Computed values

Q: What does r2SCAN meta-GGA give for monoclinic ordered InP0.25As0.75 in #6?
A: The lattice parameter along the a axis is 7.021 Å, the cell length b is 4.276 Å and the cell parameter along the c axis is 7.401 Å.

Task: estimate the r2SCAN meta-GGA result for the (001) surface of CsAuSe2S in C2/c (3.5 Å film).
Answer: surface formation energy 0.12 J m-2

Q: What does DFT (PBEsol) give for a zirconium dopant on an yttrium site (Zr(Y)) (site 2 of 2) in tetragonal LaY4Cu5 in #123 (substitution level 1/16)?
A: The substitution energy E_sub is 0.32 eV.

Task: estimate the OFR2 result for SrNiPb3 in I4mm (remark: doubtful: it includes the strain energy of another functional's geometry).
Answer: ΔHf -0.28 eV/atom

Task: estimate the SevenNet-l3i5 (machine-learned potential) result for the neutral oxygen vacancy (V(O)) (site 3 of 4) in monoclinic Li3AlGa2O6 in #8 (36 atoms per supercell, pure elements as reference).
Answer: defect formation enthalpy ΔHf 5.14 eV

Task: estimate the HISS result for a neutral Mg-on-Y antisite in Mg3YZn3 in P63/m (28-atom cell).
Answer: electronic DOS in a window of about ±0.4 eV centered on the Fermi energy 0.323 states/eV per atom

Task: estimate the HSE06 hybrid DFT result for the (10-10) surface of Ta2RuN3 in P-62m (17.7 Å film).
Answer: work function Φ 4.69 eV

Task: estimate the HSE06 hybrid DFT result for the (100) surface of AgCu2Al in Pmmn (4.3 Å film).
Answer: calculated VBM–CBM gap 0.00 eV

Q: What does r2SCAN+D3(BJ)-ATM give for rhombohedral InAlO3(11-20) in #161 (7.7-Å-thick slab)?
A: The ionization potential (IP) is 6.79 eV.

Q: What does r2SCAN meta-GGA give for the neutral silicon vacancy (V(Si)) (site 2 of 3) in tetragonal ordered Ge0.125Si0.875 in #121 (32-atom simulation cell)?
A: The mean outward relaxation of the nearest neighbours around the defect is -0.077 Å and the maximum host-atom displacement Δr_max is 0.107 Å.

Q: What does HSE06 hybrid DFT give for the (001) surface of NbAu2 in Cmcm (9.6 Å film)?
A: The calculated VBM–CBM gap is 0.00 eV.

Task: estimate the r2SCAN meta-GGA result for a neutral Nb vacancy (site 4 of 5) in TaNb14Rh in P4/mmm (32-atom cell, from the pure elements).
Answer: defect formation enthalpy ΔHf 2.25 eV

Q: What does PET-OMat-S (machine-learned potential) give for tetragonal SrPd2ZnAl(100) in #119 (8.3-Å-thick slab)?
A: The surface formation energy is 0.83 J m-2.

Task: estimate the DFT (PBEsol) result for a scandium dopant on a niobium site (Sc(Nb)) (3-fold site) in hexagonal Nb3GaC2 in #194 (substitution level 1/24).
Answer: substitution energy E_sub -0.32 eV

Task: estimate the r2SCAN+D4 result for a gallium dopant on an aluminum site (Ga(Al)) (site 3 of 4) in monoclinic Al6PAs5 in #8 (substitution level 1/18) (remark: doubtful: it includes the strain energy of another functional's geometry).
Answer: substitution energy E_sub 0.39 eV

Task: estimate the BEEF-vdW result for monoclinic Ti3AgAl4 in #10.
Answer: electronic DOS in a window of about ±0.4 eV centered on the Fermi energy 0.738 states/eV per atom